{"formula": "PtB (platinum monoboride)", "sg": "P6_3/mmc", "case": "(10-11) face", "xc": "GGA-PBE", "work function φ [eV]": 5.07}